Computed values

When Na on Al's site in alpha-Al2O3 (R-3c) (charge -2) is calculated with PBEsol (partly with r2SCAN force constants) + T-matrix (remark: not checked against measurements; the defect's scattering is probably a little low; a charged defect's resonance can depend on the cell's size), the lowest-lying phonon scattering resonance frequency, phase-shift derived, sharp or broad is 7.2 THz.
When the point defect Ce$_\text{C}$ in diamond (carbon) (zero net charge) is calculated with r2SCAN + T-matrix (remark: not checked against measurements), the lowest-lying phonon scattering resonance frequency, phase-shift derived, sharp or broad is 3.9 THz.
When the point defect H$_\text{O}$ in magnesia (q = +1) is calculated with r2SCAN + T-matrix (remark: not checked against measurements; the defect's scattering is probably a little low; a charged defect's resonance can depend on the cell's size), the lowest-lying phonon scattering resonance frequency, phase-shift derived, sharp or broad is 11 THz.
We ran PBEsol (partly with r2SCAN force constants) + T-matrix on F on N's site in wurtzite InN (P63mc) (charge +2) (remark: not checked against measurements; the defect's scattering is probably a little low; a charged defect's resonance can depend on the cell's size; the host's gap nearly or wholly closes in this functional) and found that its lowest-lying phonon scattering resonance frequency, phase-shift derived, sharp or broad is 2.2 THz.
When the point defect Zn$_\text{i}$ in α-gallia (q = +2) is calculated with r2SCAN + T-matrix (remark: not checked against measurements; the defect's scattering is probably a little low; a charged defect's resonance can depend on the cell's size), the lowest-lying phonon scattering resonance frequency, phase-shift derived, sharp or broad is 3.0 THz.
When the point defect F$_\text{i}$ in gallium(III) nitride (q = -1) is calculated with PBEsol (partly with r2SCAN force constants) + T-matrix (remark: not checked against measurements; the defect's scattering is probably a little low; a charged defect's resonance can depend on the cell's size), the lowest-lying phonon scattering resonance frequency, phase-shift derived, sharp or broad is 7.3 THz.
We ran HSE06 (partly with r2SCAN force constants) + T-matrix on the point defect Zr$_\text{Al}$ in aluminum arsenide (q = +1) (remark: not checked against measurements; the defect's scattering is probably a little low; a charged defect's resonance can depend on the cell's size) and found that its lowest-lying phonon scattering resonance frequency, phase-shift derived, sharp or broad is 2.1 THz.
We ran HSE06 (partly with r2SCAN force constants) + T-matrix on the point defect Zn$_\text{i}$ in c-boron nitride (q = +2) (remark: not checked against measurements; the defect's scattering is probably a little low; a charged defect's resonance can depend on the cell's size; from a small supercell, whose images affect the defect strongly) and found that its lowest-lying phonon scattering resonance frequency, phase-shift derived, sharp or broad is 4.9 THz.
When the point defect N$_\text{O}$ in wurtzite beryllia (q = -1) is calculated with HSE06 (partly with r2SCAN force constants) + T-matrix (remark: not checked against measurements; the defect's scattering is probably a little low; a charged defect's resonance can depend on the cell's size; the change in the bonds probably reaches beyond the atoms calculated), the lowest-lying phonon scattering resonance frequency, phase-shift derived, sharp or broad is 18 THz.
When the point defect In$_\text{Sn}$ in rutile stannic oxide (P4$_2$/mnm, tetragonal) (q = -1) is calculated with HSE06 (partly with r2SCAN force constants) + T-matrix (remark: not checked against measurements; the defect's scattering is probably a little low; a charged defect's resonance can depend on the cell's size), the lowest-lying phonon scattering resonance frequency, phase-shift derived, sharp or broad is 7.2 THz.
When the point defect Cl$_\text{C}$ in 3C-silicon carbide (F-43m, cubic) (q = +1) is calculated with r2SCAN + T-matrix (remark: not checked against measurements; the defect's scattering is probably a little low; a charged defect's resonance can depend on the cell's size), the lowest-lying phonon scattering resonance frequency, phase-shift derived, sharp or broad is 5.6 THz.
When the point defect Pd$_\text{Si}$ in silicon (zero net charge) is calculated with r2SCAN + T-matrix (remark: not checked against measurements; rough, as its electronic state depends on the k-points; rough, as an atom is too loosely held to be harmonic), the lowest-lying phonon scattering resonance frequency, phase-shift derived, sharp or broad is 1.1 THz.
When the point defect Se$_\text{N}$ in aluminum nitride (q = -1) is calculated with r2SCAN + T-matrix (remark: not checked against measurements; the defect's scattering is probably a little low; a charged defect's resonance can depend on the cell's size), the lowest-lying phonon scattering resonance frequency, phase-shift derived, sharp or broad is 4.3 THz.
When the point defect Er$_\text{Ga}$ in gallium(III) arsenide (zero net charge) is calculated with r2SCAN + T-matrix (remark: not checked against measurements), the lowest-lying phonon scattering resonance frequency, phase-shift derived, sharp or broad is 1.4 THz.
We ran r2SCAN + T-matrix on the point defect Al$_\text{i}$ in cubic boron arsenide (F-43m, cubic) (q = +1) (remark: not checked against measurements; rough, as its electronic state depends on the k-points) and found that its lowest-lying phonon scattering resonance frequency, phase-shift derived, sharp or broad is 6.1 THz.
When N on O's site in ZnInGaO4 (R3m) (ordered model, (3 Ga + 1 Zn)-coordinated O site, charge -1) is calculated with PBEsol (partly with r2SCAN force constants) + T-matrix (remark: not checked against measurements; the defect's scattering is probably a little low; a charged defect's resonance can depend on the cell's size; the real, disordered material conducts heat much less well), the lowest-lying phonon scattering resonance frequency, phase-shift derived, sharp or broad is 2.4 THz.
When the point defect O$_\text{Sb}$ in aluminum antimonide (net charge -1, off-centre O in the optimised geometry) is calculated with PBEsol (partly with r2SCAN force constants) + T-matrix (remark: not checked against measurements; the defect's scattering is probably a little low; a charged defect's resonance can depend on the cell's size), the lowest-lying phonon scattering resonance frequency, phase-shift derived, sharp or broad is 2.9 THz.
When F on Se's site in zinc-blende ZnSe (F-43m) (charge +1, F relaxed off the site) is calculated with PBEsol (partly with r2SCAN force constants) + T-matrix (remark: not checked against measurements; the defect's scattering is probably a little low; a charged defect's resonance can depend on the cell's size; rough, as a distortion around the defect is nearly unstable), the lowest-lying phonon scattering resonance frequency, phase-shift derived, sharp or broad is 3.1 THz.
When the point defect As$_\text{B}$ in zinc-blende boron phosphide (F-43m, cubic) (q = +2) is calculated with r2SCAN + T-matrix (remark: not checked against measurements), the lowest-lying phonon scattering resonance frequency, phase-shift derived, sharp or broad is 5.2 THz.
When a vacancy on In's site in bixbyite In2O3 (Ia-3) (C2-symmetric In site, charge -3) is calculated with r2SCAN + T-matrix (remark: not checked against measurements; the defect's scattering is probably a little low; a charged defect's resonance can depend on the cell's size; the change in the bonds probably reaches beyond the atoms calculated; a lower structure may have been missed; this charge state may not be the stable one), the lowest-lying phonon scattering resonance frequency, phase-shift derived, sharp or broad is 3.9 THz.
We ran HSE06 (partly with r2SCAN force constants) + T-matrix on the point defect Au$_\text{Si}$ in β-silicon nitride (net charge -3, off-centre Au in the optimised geometry) (remark: not checked against measurements; the defect's scattering is probably a little low; a charged defect's resonance can depend on the cell's size; this method makes the pure crystal's conductivity far too high) and found that its lowest-lying phonon scattering resonance frequency, phase-shift derived, sharp or broad is 1.8 THz.
When the point defect F$_\text{Te}$ in zinc telluride (net charge +1, off-centre F in the optimised geometry) is calculated with r2SCAN + T-matrix (remark: not checked against measurements; the defect's scattering is probably a little low; a charged defect's resonance can depend on the cell's size), the lowest-lying phonon scattering resonance frequency, phase-shift derived, sharp or broad is 2.4 THz.
We ran HSE06 (partly with r2SCAN force constants) + T-matrix on the point defect Si$_\text{i}$ in indium(III) phosphide (q = +2) (remark: not checked against measurements; the defect's scattering is probably a little low; a charged defect's resonance can depend on the cell's size) and found that its lowest-lying phonon scattering resonance frequency, phase-shift derived, sharp or broad is 2.5 THz.
We ran PBEsol (partly with r2SCAN force constants) + T-matrix on the point defect Mg$_\text{Ge}$ in zinc-blende Ge$_{0.5}$Si$_{0.5}$ (ordered host lattice, charge-neutral defect, N↑ − N↓ = 2) (remark: not checked against measurements; leaves out scattering by the defect's spin or reorientation; the change in the bonds probably reaches beyond the atoms calculated; rough, as its electronic state depends on the k-points; the real, disordered material conducts heat much less well) and found that its lowest-lying phonon scattering resonance frequency, phase-shift derived, sharp or broad is 2.4 THz.